HSE12s gives a neutral helium interstitial defect (He$_{\mathrm{i}}$) in CaMg$_{11}$Pd (P$\bar{1}$) (26-atom cell) a density of states within about 0.4 eV of the Fermi level of 0.412 states/eV per atom.
rev-vdW-DF2 gives AuN2Te (P-1) a mean electron mass of 0.76 electron masses.
r²SCAN gives a neutral copper vacancy defect (Vac$_{\mathrm{Cu}}$) in TiIrCuAl (F$\bar{4}$3m) (32-atom cell) a mean outward shift of the defect site's first shell of neighbours of -0.067 Å and a largest shift of a host atom of 0.115 Å.
r²SCAN+D3(BJ) gives a neutral I vacancy in Mg2VI6 (P-31m) (27-atom cell) a mean outward shift of the defect site's first shell of neighbours of 0.022 Å and a largest shift of a host atom of 0.126 Å.
r²SCAN+SOC gives the (100) facet of AgTlI$_2$ (I4/mcm) (8.2 Å film) an ionization potential of 6.04 eV.
WC gives a neutral lanthanum vacancy defect (Vac$_{\mathrm{La}}$) (site 3 of 3) in La$_7$Bi$_3$N$_2$ (I4/mmm) (24-atom cell) a density of states within about 0.4 eV of the Fermi level of 0.705 states/eV per atom.
PBEsol predicts that a nickel dopant on a cobalt site (Ni$_{\mathrm{Co}}$) in FeCoB$_2$ (Amm2) (under +2% of biaxial strain in the (100) plane (on the ordered crystal's own axes), 25% Ni) has a density of states within about 0.4 eV of the Fermi level of 0.603 states/eV per atom, a spin polarisation near the Fermi level of -18.52 %, a net spin moment of the cell of 3.217 μB and a largest spin moment on one atom of 0.968 μB.
HISS gives Ti3GeN (Cmcm) a density of states within about 0.4 eV of the Fermi level of 0.385 states/eV per atom.
HLE16 gives the (100) surface of Rb2PtAs2 (Cmcm) (6.6 Å film) an electron affinity of 1.18 eV.
HSE06 gives Hf4NiPtSi6 (Fmm2) a calculated band gap of 0.00 eV.
r²SCAN+D3(BJ) gives ScTiPt (P$\bar{6}$2m) a volume of 18.2 Å³ per atom.
optB88-vdW gives a (001) film of La$_2$Ni$_3$Si$_2$ (about 12 Å thick (on the ordered crystal's own axes), with Pd for the outermost Ni) a density of states within about 0.2 eV of the Fermi level of 0.648 states/eV per atom.
PBEsol predicts that Ta substituting for Zr (site 3 of 3) in ZrNbCN (P3m1) (1 in 12) has a substitution energy of 0.55 eV.
HSE06+D3(BJ) gives Ga4Se3S (Pmc21) a calculated widest gap near the Fermi level of 1.957 eV and a calculated gap between filled and empty levels of 1.957 eV.
r²SCAN+SOC predicts that a neutral calcium vacancy defect (Vac$_{\mathrm{Ca}}$) in Ca$_2$Pd$_9$Sb$_4$ (P$\bar{3}$m1) (45-atom cell, from the pure elements) (remark: doubtful: it includes the strain energy of another functional's geometry) has a defect formation energy of 2.40 eV.
HSEsol predicts that a neutral Mo vacancy (next to 5 S and 1 Te) in a sheet of Mo3S5Te (27-atom cell) (remark: doubtful) has an electron affinity of 4.90 eV.